Formula  Symmetry  System  Theory  Result
Rb$_2$PdAsP  P2$_1$/m, #11  -2.4% (001) biaxial strain  DD-RSH-CAM  computed energy band gap 1.87 eV
In$_2$AlGaTe$_4$  C2, #5  -  DFT-r2SCAN  shear modulus (VRH average) 6.71 GPa; polycrystalline Young's modulus (Hill) 16.09 GPa; polycrystalline Poisson's ratio ν (Hill average) 0.199; longitudinal sound velocity v$_l$ (polycrystalline) 1.912 km s⁻¹; transverse elastic wave velocity in the polycrystal 1.172 km s⁻¹; Debye temperature (elastic) 117.1 K
lanthanum arsenate (LaAsO$_4$)  I4$_1$/amd, #141  -  DFT-PBEsol  frequency of the highest optical mode at Γ in the computed cell 827.3 1/cm
TaAgAl$_2$  P4/mmm, #123  -  OFR2  heat of formation -0.16 eV per atom